DFT results

r2SCAN predicts that Cl hopping between interstitial positions in PtAl2 (No. 225) (in its equilibrium configuration Cl kicks out a host Pt atom and occupies its site) (remark: not checked against measurements; the lowest interstitial has a host atom off its site, which may take a high barrier to reach; in the undisturbed crystal it would dissolve less, bind to vacancies much more strongly and perhaps move faster; an unconverged hop may be higher; reaching this path from the most stable site may cost more) has a 3D migration energy barrier Em without zero-point correction of 2.29 eV and a migration energy for three-dimensional diffusion including zero-point energy of 2.29 eV. PBEsol on rescaled r2SCAN geometries gives I migration by the interstitial mechanism in Ni2Al3 (P-3m1) (at rest I takes a site of Al and pushes that atom out) (remark: not checked against measurements; the lowest interstitial has a host atom off its site, which may take a high barrier to reach; in the undisturbed crystal it would dissolve less, bind to vacancies much more strongly and perhaps move faster; reaching this path from the most stable site may cost more) a 3D migration energy barrier Em without zero-point correction of 1.24 eV and a 3D diffusion barrier with r2SCAN zero-point correction of 1.23 eV. r2SCAN+rVV10 on rescaled r2SCAN geometries predicts that P hopping between interstitial positions in TaSi2 (No. 180) (pathway passes through substitutional P on the Si site, with the Si atom kicked out) (remark: not checked against measurements) has a 3D migration energy barrier Em without zero-point correction of 0.94 eV and a 3D diffusion barrier with r2SCAN zero-point correction of 0.92 eV. RPBE on rescaled r2SCAN geometries gives P hopping between interstitial positions in Ta (No. 229) (remark: not checked against measurements) a 3D migration energy barrier Em without zero-point correction of 0.91 eV and a 3D diffusion barrier with r2SCAN zero-point correction of 0.88 eV. RPBE on rescaled r2SCAN geometries gives He hopping between interstitial positions in RhAl (No. 221) (remark: not checked against measurements) a 3D migration energy barrier Em without zero-point correction of 0.41 eV and a 3D diffusion barrier with r2SCAN zero-point correction of 0.35 eV. RPBE on rescaled r2SCAN geometries gives Cl hopping between interstitial positions in TiC (No. 225) (in its equilibrium configuration Cl kicks out a host C atom and occupies its site) (remark: not checked against measurements; the lowest interstitial has a host atom off its site, which may take a high barrier to reach; the small cell strains the saddle, raising its energy; a lower path may have been missed) a 3D migration energy barrier Em without zero-point correction of 5.12 eV and a 3D diffusion barrier with r2SCAN zero-point correction of 5.11 eV. r2SCAN+rVV10 on rescaled r2SCAN geometries predicts that H hopping between interstitial positions in Ta4N3 (No. 139) (remark: not checked against measurements) has a 3D migration energy barrier Em without zero-point correction of 3.24 eV and a 3D diffusion barrier with r2SCAN zero-point correction of 3.36 eV. r2SCAN predicts that Ar migration by the interstitial mechanism in ZrSi2 (Cmcm) (at rest Ar takes a site of Si and pushes that atom out) (remark: not checked against measurements; the small cell strains the saddle, raising its energy; reaching this path from the most stable site may cost more) has a 3D migration energy barrier Em without zero-point correction of 3.75 eV and a migration energy for three-dimensional diffusion including zero-point energy of 3.74 eV. r2SCAN+rVV10 on rescaled r2SCAN geometries predicts that P hopping between interstitial positions in Ti (No. 194) (remark: not checked against measurements; reaching this path from the most stable site may cost more) has a 3D migration energy barrier Em without zero-point correction of 1.05 eV and a 3D diffusion barrier with r2SCAN zero-point correction of 1.02 eV. r2SCAN+rVV10 on rescaled r2SCAN geometries predicts that N hopping between interstitial positions in W2C (No. 162) (in its equilibrium configuration N kicks out a host C atom and occupies its site) (remark: not checked against measurements; the lowest interstitial has a host atom off its site, which may take a high barrier to reach; in the undisturbed crystal it would dissolve less, bind to vacancies more strongly and perhaps move faster; reaching this path from the most stable site may cost more) has a 3D migration energy barrier Em without zero-point correction of 2.06 eV and a 3D diffusion barrier with r2SCAN zero-point correction of 2.05 eV. r2SCAN+rVV10 on rescaled r2SCAN geometries gives Cl hopping between interstitial positions in ZrB2 (No. 191) (remark: not checked against measurements) a 3D migration energy barrier Em without zero-point correction of 1.14 eV and a 3D diffusion barrier with r2SCAN zero-point correction of 1.11 eV. r2SCAN gives Ar hopping between interstitial positions in IrO2 (No. 136) (remark: not checked against measurements; the small cell strains the saddle, raising its energy) a 3D migration energy barrier Em without zero-point correction of 2.67 eV and a migration energy for three-dimensional diffusion including zero-point energy of 2.66 eV. RPBE on rescaled r2SCAN geometries gives He migration by the interstitial mechanism in IrSi (Pnma) (on the way He takes a site of Si and pushes that atom out) (remark: not checked against measurements; one hop wasn't confirmed by a DFT saddle, so a barrier may be higher) a 3D migration energy barrier Em without zero-point correction of 1.47 eV and a 3D diffusion barrier with r2SCAN zero-point correction of 1.40 eV. PBEsol on rescaled r2SCAN geometries predicts that O hopping between interstitial positions in Ti2CN (No. 141) (in its equilibrium configuration O kicks out a host N atom and occupies its site) (remark: not checked against measurements; the lowest interstitial has a host atom off its site, which may take a high barrier to reach; in the undisturbed crystal it would dissolve less, bind to vacancies much more strongly and perhaps move faster; reaching this path from the most stable site may cost more) has a 3D migration energy barrier Em without zero-point correction of 2.11 eV and a 3D diffusion barrier with r2SCAN zero-point correction of 2.12 eV. RPBE on rescaled r2SCAN geometries gives F migration by the interstitial mechanism in Ti2AlN (P63/mmc) (remark: not checked against measurements) a 3D migration energy barrier Em without zero-point correction of 4.91 eV and a 3D diffusion barrier with r2SCAN zero-point correction of 4.93 eV. RPBE on rescaled r2SCAN geometries gives Br hopping between interstitial positions in AuAl2 (No. 225) (remark: not checked against measurements; the lowest interstitial has a host atom off its site, which may take a high barrier to reach; in the undisturbed crystal it would dissolve less, bind to vacancies much more strongly and perhaps move faster; the barrier differs much at the rougher settings that chose the path; reaching this path from the most stable site may cost more) a 3D migration energy barrier Em without zero-point correction of 0.53 eV and a 3D diffusion barrier with r2SCAN zero-point correction of 0.53 eV. r2SCAN+rVV10 on rescaled r2SCAN geometries predicts that Ar hopping between interstitial positions in TiAl (No. 123) (remark: not checked against measurements; run without spin, though r2SCAN would give the crystal moments; reaching this path from the most stable site may cost more) has a 3D migration energy barrier Em without zero-point correction of 1.33 eV and a 3D diffusion barrier with r2SCAN zero-point correction of 1.31 eV. r2SCAN+rVV10 on rescaled r2SCAN geometries gives N hopping between interstitial positions in TiSi2 (No. 63) (remark: not checked against measurements; an unconverged hop may be higher) a 3D migration energy barrier Em without zero-point correction of 1.51 eV and a 3D diffusion barrier with r2SCAN zero-point correction of 1.49 eV. RPBE on rescaled r2SCAN geometries predicts that N hopping between interstitial positions in Ti2AlC (No. 194) (remark: not checked against measurements; reaching this path from the most stable site may cost more) has a 3D migration energy barrier Em without zero-point correction of 3.32 eV and a 3D diffusion barrier with r2SCAN zero-point correction of 3.29 eV. RPBE on rescaled r2SCAN geometries gives He hopping between interstitial positions in WN (No. 221) (remark: not checked against measurements; a lower path may have been missed) a 3D migration energy barrier Em without zero-point correction of 4.78 eV and a 3D diffusion barrier with r2SCAN zero-point correction of 4.74 eV.